DFT results

crystal	space group	case	functional	3rd-order/2nd-order force ratio in percent for thermal displacements with classical statistics	percentage contribution of four-phonon processes to the scattering of heat-carrying phonons	percentage contribution of tunneling to thermal conductivity
SrCa3Ge2	Pmc21	at 600 K	r2SCAN	24	18	33
rhombohedral CsLuSe2	R-3m	600 K	r2SCAN+rVV10	29	19	6
olivine-type CaYGaO4	Pnma	at 300 K	r2SCAN	17	3	5
orthorhombic Cs2Li3GaO4	Ibam	300 K	r2SCAN	23	14	14
tetragonal Sr2CoN2	I4/mmm	300 K	r2SCAN	19	10	3
rhombohedral MgTe6O13	R-3	300 K	r2SCAN	15	10	27
cubic ZnMnCr4Se8	F-43m	600 K	r2SCAN	24	9	5
tetragonal CdBeTe2	I-42d	300 K	r2SCAN+rVV10	20	13	1
double perovskite Sr2ScSbO6	P21/c	600 K	r2SCAN	19	21	35
rhombohedral ytterbium borate (YbBO3)	R-3c	300 K	r2SCAN	14	5	5
tetragonal Fe3VSe4	P-4	600 K	r2SCAN	29	26	3
rhombohedral ordered Sr0.5Ca0.5Te0.5Se0.5	R3m	300 K	r2SCAN+rVV10	19	10	1
ScCrTeO6	P-31c	at 600 K	r2SCAN+U	18	5	7
Hg2Ni2OF6	Fd-3m	at 600 K	r2SCAN+U	28	20	35
monoclinic ordered Hf0.5Ti0.5S3	Pm	600 K	r2SCAN+rVV10	23	17	6
monoclinic Ba2Gd2Si4O13	C2/c	300 K	r2SCAN	14	7	13
monoclinic La2ScInO6	P21/c	300 K	r2SCAN	15	7	10
rhombohedral NdZnPO	R-3m	600 K	r2SCAN	26	12	5
monoclinic Bi2CuPtO6	P21/c	600 K	r2SCAN	22	9	18
monoclinic ordered ZnGe0.5Si0.5N2	P21	300 K	r2SCAN	13	3	0.00
triclinic BaAl2GeS6	P1	300 K	r2SCAN	16	13	14
hexagonal Dy3CuSiS7	P63	300 K	r2SCAN	16	6	9
Ru5Si3	Pbam	at 300 K	r2SCAN	16	7	12
trigonal rubidium hexafluoroplatinate(IV) (Rb2PtF6)	P-3m1	300 K	r2SCAN	19	25	14